First-principles data

water-induced rupture of the Ge–Ge bond in the model germanium cluster Ge(OH)$_{3}$-GeH$_{3}$ with the aid of H$_{3}$PO$_{4}$ in aqueous medium, with 3 extra explicit water molecules and 1 M etchant, via an associative route by r²SCAN-D4/SMD//B3LYP-D4 (remark: this method missed its lab check; in ωB97M-V/SMD it lies below a neighboring minimum, so is no barrier from that side) => Gibbs energy of the first transition state relative to the separated reactants (Ge-O forms and H transfer, 25 °C) 33.0 kJ/mol, Gibbs energy of the fourth transition state relative to the separated reactants (Ge-Ge breaks and H transfer, 25 °C) 149.8 kJ/mol, Gibbs energy of the fifth transition state relative to the separated reactants (2 H transfers, 25 °C) 134.7 kJ/mol
the aqueous cleavage of the Ge-Ge bond of GeH(GeH3)2-GeH3 (a cluster model of germanium) by HF with H3O⁺, 3 further explicit waters, etchant at 1 mol/L, its parts already together, dissociative path by r²SCAN-D4/SMD//B3LYP-D4 (remark: this method missed its lab check; no saddle was found, so a constrained structure stands in for it) => Gibbs energy of the second transition state relative to the separated reactants (Ge-F forms and H transfer, 25 °C) 137.0 kJ/mol
the reaction SiH3Br* → SiH3* + Br* on Mo/Si-terminated tetragonal MoSi2(110) by r²SCAN+rVV10//rev-vdW-DF2 (remark: not checked against measurements) => reaction energy (each species adsorbed separately) -0.13 eV
bare amorphous Al2O3, etch step *AlBr + HBr(g) → *AlBr-Br + H (on 1 Br) (HBr splitting its H-Br bond; once the site has reacted with 1 HBr), at a site with one Al that starts bonded to O at 1.71, O at 1.79, O at 1.82 and Br at 2.27 Å, 1.11 nm² cell by r²SCAN+rVV10 (remark: one patch of a glass that a learned potential made; so low a frequency is only rough) => lower bound on the transition state's imaginary frequency 74 cm-1
layered hexagonal (held flat) GaN with Ca on 8.33% of the cation sites and Sn on 8.33% of the cation sites, stress-free, one quasi-random Ga40Ca4Sn4N48 cell by r²SCAN+rVV10 (remark: not checked against measurements) => lattice constant a 3.397 Å, lattice constant c 4.682 Å
F monomer on Pd(100) by PBEsol => distance to the nearest Pd atom (at its lowest site) 2.09 Å, height above the clean surface's outermost atom (at its lowest site) 1.58 Å, Bader charge (at its lowest site) -0.59 e, magnitude of its Hirshfeld spin moment (at its lowest site) 0.00 μB
gaseous NbCl4(OiPr), name: tetrachloro(isopropoxo)niobium by ωB97X-D3(BJ) => shortest Nb-Cl distance (center to ligand) 2.270 Å, longest Nb-Cl distance (center to ligand) 2.332 Å, Nb-O distance 1.822 Å, smallest Cl-Nb-Cl angle 86 degrees, largest Cl-Nb-Cl angle 122 degrees, smallest Cl-Nb-O angle 85 degrees
first TS in the Si-Ge bond-breaking reaction of OH⁻(aq) with the SiGe model cluster SiH$_{2}$(GeH$_{3}$)-GeH$_{3}$, 2 further explicit waters, etchant at 1 mol/L, associative path; at this point: Si-O forms by ωB97M-V/SMD//B3LYP-D4 => Si-Ge Wiberg bond order (bond to the leaving group) 0.99, intrinsic atomic orbital charge on the central Si 0.36 e, intrinsic atomic orbital charge on the leaving Ge 0.22 e, Si-O Wiberg bond order (forming bond) 0.14
homogeneous gas reaction in which TaF$_{5}$ and BBr$_{3}$ swap ligands to yield TaBrF$_{4}$ and BBr$_{2}$F by ωB97X-D3(BJ) => reaction entropy at 298 K and 1 bar 16.5 J/(mol K), zero-point contribution to the reaction enthalpy 1.9 kJ/mol
GaN, defect pair of a Sc substitutional on Ga and a Li substitutional on Ga (ScGa–LiGa), charge -1, spin 1/2, about C1 symmetry, nucleus: N with 3 Ga at 1.94 to 1.95 Å and 1 Li at 2.36 Å, with the most spin by HSE06 => isotropic ¹⁴N hyperfine coupling a 29.1 MHz, axial ¹⁴N hyperfine coupling b (A∥ = a + 2b) 36.5 MHz, quadrupole coupling eQVzz/h of ¹⁴N 4.34 MHz, field-gradient asymmetry η 0.03, net spin on the atom (in its Voronoi cell) 0.788 electrons, net s spin on the atom (in its PAW sphere) 0.020 electrons
the aqueous cleavage of the Ge-H bond of GeH2(GeH3)-H (a cluster model of germanium) by water (helped by NH3), 3 further explicit waters, etchant at 1 mol/L, direct path with no adduct by PBE0-D3(BJ)/SMD//B3LYP-D4 (remark: this method missed its lab check) => Gibbs energy of the reactant complex relative to the separated reactants (25 °C) 26.1 kJ/mol, Gibbs energy of the transition state relative to the separated reactants (Ge-O forms, Ge-H breaks and H transfer, 25 °C) 138.4 kJ/mol, Gibbs energy of the product complex relative to the separated reactants (25 °C) 33.9 kJ/mol
hexagonal Ti (#194), substrate-free layer, 2.32 nm thick, parallel to the (0001) plane, 10-atomic-layer-thick film by r²SCAN (remark: magnetic here, unlike the bulk, perhaps spuriously) => relaxed interlayer spacing (layers 1 and 2 from the top) 2.199 Å, relaxed interlayer spacing (layers 2 and 3 from the top) 2.405 Å, relaxed interlayer spacing (layers 3 and 4 from the top) 2.289 Å
In-Ga-Zn oxide (amorphous, 5:1:3 metal atomic ratio), 11 O atoms (those within 4 Å of the defect) at interstitial H (charge -1; as H on metal; nearest metals Zn at 1.7 Å, In at 1.9 Å, Zn at 2.5 Å, Ga at 2.9 Å and In at 3.2 Å) by r²SCAN (remark: not checked against measurements; a learned potential made the glass; usually not the lowest form at this charge; without the cell's charged background, about 0.2 eV higher per unit of positive charge) => mean initial-state O 1s binding-energy shift (relative to the same atoms without the defect) -0.15 eV
quartz (SiO$_{2}$) (#154), defect pair of a Zr substitutional on Si and a Ga substitutional on Si (ZrSi–GaSi), total magnetic moment 2 μB for q = +1 and 1 μB for q = 0, metastable configuration at q = +1 by HSE06 (remark: the same atoms are lower as another defect; such energies were too low in their lab check) => vertical emission energy if radiative (electron capture at charge +1) 6.42 eV, vertical photoionization energy (hole release from charge +1) 1.41 eV
β-Si$_{3}$N$_{4}$(0001) with NH$_{2}$ and NH coverages of 6.0 and 6.0 nm⁻², band of the Si-C stretch of CH2 bonded to C and Si (2 modes per cell) at the reacting site after the step N-H* + Si(nPr)Cl3 → N-Si(nPr)Cl2* + HCl, supercell cross-section 1.5 nm² by PBEsol (remark: not checked against measurements; the product may have lower forms) => infrared intensity (per cell, field normal to the surface) 3.6 km/mol
In-Ga-Zn oxide (amorphous, 1:3:6 metal atomic ratio), O atom (bonded to 1 In, 1 Ga and 2 Zn; to 1 In, 1 Ga and 1 Zn without the defect; 3.41 Å from the defect) at an O vacancy (charge 0; the missing O was bonded to 1 In, 1 Ga and 2 Zn; nearest metals In at 1.6 Å, Ga at 1.9 Å, Zn at 2.1 Å, Zn at 2.1 Å and Zn at 3.5 Å) by HSE06 on r²SCAN geometries (remark: such values missed their lab check; a learned potential made the glass) => quadrupole coupling C_Q of ¹⁷O 3.73 MHz